Ca2HfFeO6 (Fm-3m, No. 225) / CHGNet 0.3.0 (machine-learned potential) (remark: without LO-TO splitting) / top zone-centre optical mode 869 1/cm
SiSb (R3m, No. 160) / r²SCAN+rVV10 / C33 24.99 GPa / C44 11.71 GPa / polycrystalline Poisson's ratio ν (Hill average) 0.212
WMnFeGa (P4222, No. 93) / DFT (PBEsol) / N(E) within ~0.4 eV of E_F 0.608 states/eV per atom
Mg2ScMoO6 (C2/m, No. 12) / DFT (LDA) (remark: doubtful: it includes the strain energy of another functional's geometry) / formation enthalpy -2.88 eV per atom
As3SeS2Cl3 (P1), P1 order with 40% unlike pairs / DFT (LDA) (remark: doubtful: it includes the strain energy of another functional's geometry) / formation enthalpy -0.55 eV per atom
Co8NiAg (P3m1, No. 156), biaxially strained by +1% in the (11-20) plane / DFT (PBEsol) / average volume per atom 11.2 A^3/atom
SrSn3Ti4O12 (Amm2, No. 38) / M06-SX / calculated bandgap 2.81 eV
Ti2WMn3 (P4/mmm, No. 123) / vdW-DF-cx / N(E) within ~0.2 eV of E_F 0.630 states/eV per atom / spin polarization near the Fermi level -27.43 % / highest spin moment of any atom 0.618 μ_B